Compound & Space group & Case & Method & Result \\
\hline
Ba4Sr2Te3S3 & Cm & - & HSE06 & D_calc 4.599 g cm⁻³; average nearest-neighbor distance 3.243 Å; cell length a 24.25 Å; b-axis lattice constant 4.667 Å; unit-cell edge length c 8.152 Å; lattice parameter β (conventional cell) 109.6 degrees \\
ZnCd3Te4 & P-43m & - & r2SCAN & maximum phonon frequency at Γ (simulation cell) 160.0 cm-1; energy of mixing ΔE_mix (reference states: CdTe and ZnTe, both in space group F-43m) 7.973 meV atom⁻¹ \\
cubic Ge2Rh & Fm-3m & - & WC & average DOS within approximately ±0.2 eV of the Fermi level 0.411 states/eV per atom; Fermi-surface average of vF 7.238 10⁵ m/s \\
trigonal HfPtS6Zr & P3m1 & biaxial ε∥ = +0.75%, (0001) plane & GLLB-SC & computed energy band gap 1.45 eV \\
monoclinic LuO8Ta2Y & P2 & - & DD-RSH-CAM+SOC & computed energy band gap 7.05 eV \\
monoclinic AgBaBrI2 & C2 & - & r2SCAN & ΔHf -1.58 eV atom⁻¹ \\
orthorhombic Be3CdS3Se & Pmm2 & +1.5% [100] uniaxial strain & LDA & E_strain 1.404 meV atom⁻¹; σ (uniaxial, tension positive) 1.786 GPa \\
MgCd4Se2Te3 & I-4m2 & - & MS-B86bl & harmonic average of the effective mass of holes over crystal directions 0.255 m₀ \\